AlPaBr6Cl2 [C2, #5], point defect Se(Br) by the study of a defect (r2SCAN+rVV10, against HSE06's band edges) (remark: relaxed again to a volume 11% smaller than its try's) -> acceptor-related emission peak energy 1.11 eV
RbZn3GaS5 [C2/c, #15], point defect P(S) by the study of a defect (r2SCAN, against HSE06's band edges, with one trapped carrier's self-interaction removed) -> acceptor-related emission peak energy 1.75 eV
Rb2AsI5 [I4mm, #107], point defect Te(I) by the study of a defect (r2SCAN+rVV10, against HSE06's band edges) -> acceptor-related emission peak energy 0.92 eV, energy of formation of the defect with the Fermi energy at the gap centre, in the growth limit that favours it 0.76 eV
CuAlBr4 [P-42c, #112], point defect Se(Br) by the study of a defect (r2SCAN+rVV10, against HSE06's band edges) -> acceptor-related emission peak energy 1.85 eV, energy of formation of the defect with the Fermi energy at the gap centre, in the growth limit that favours it 0.94 eV